Computed values

Within r2SCAN meta-GGA, dissolved K in nickel monosilicide [Pnma] (chemical potentials bounded by the elemental phases or spontaneous vacancy formation, competing compounds not considered) (remark: this method missed its lab check; this route is in doubt) is found to have an equilibrium activation energy of diffusion by Si vacancies, from its most stable site (Ni-rich) of 0.88 eV and an equilibrium activation energy of diffusion by Si vacancies, from its most stable site (Si-rich) of 1.83 eV. Within PBEsol on r2SCAN geometries, dissolved Cu in TiSi [Pnma] (rich limits set by the pure elements or spontaneous vacancies, ignoring other compounds) (remark: the same calculation in r2SCAN missed its lab check; this route is in doubt) is found to have an equilibrium activation energy of diffusion by Si vacancies, from its most stable site (Ti-rich) of 4.20 eV and an equilibrium activation energy of diffusion by Si vacancies, from its most stable site (Si-rich) of 6.07 eV. Dissolved Ir in rhodium silicide [Pnma] (chemical potentials bounded by the elemental phases or spontaneous vacancy formation, competing compounds not considered) was studied in r2SCAN meta-GGA (remark: this method missed its lab check; may not be converged with the cell's size; this route is in doubt), where its equilibrium activation energy of diffusion by Si vacancies, from its most stable site (Rh-rich) equals 3.44 eV and its equilibrium activation energy of diffusion by Si vacancies, from its most stable site (Si-rich) equals 8.52 eV.